RPBE//r2SCAN+rVV10 gives a full inhibitor layer of 2,2,6,6-tetramethyl-3,5-heptanedione (enol) (bound by Hthd → C11H19O2* + ½ H2) on bare W(110) (1.48 nm² cell, 1.3 molecules per nm²) (remark: r2SCAN+rVV10 missed its lab check on layers' densities and losses; this form may be reached only by further steps) a mean reaction energy per molecule of -0.35 eV and a reaction energy of putting back the most weakly held molecule of -0.21 eV.
r2SCAN+rVV10 gives a full inhibitor layer of diethyl sulfide (bound by Et2S → Et2S*) on amorphous HfO₂ with 6.7×10¹⁴ OH/cm² (1.19 nm² cell, 2.5 molecules per nm²) (remark: this method missed its lab check on layers' densities and losses; one patch of a glass that a learned potential made; this layer may not form) a mean reaction energy per molecule of -0.90 eV and a reaction energy of putting back the most weakly held molecule of -0.81 eV.